When tetragonal SnZn2Se4 (I-42m) (wavelength: 10600) is calculated with at 10600 nm, r2SCAN carried to HSE06's gap by Miller's rule, the largest effective NLO coefficient among phase-matching directions at 10600 nm is 37.09 pm/V, the nonlinear optical figure of merit d²/n³ for phase matching at 10600 nm is 87.43 pm²/V², the orientationally averaged second-order non-linear coefficient d for a 10600 nm pump is 32.68 pm/V and the largest second-harmonic d coefficient for all-parallel polarisations at a fundamental wavelength of 10600 nm is 44.65 pm/V.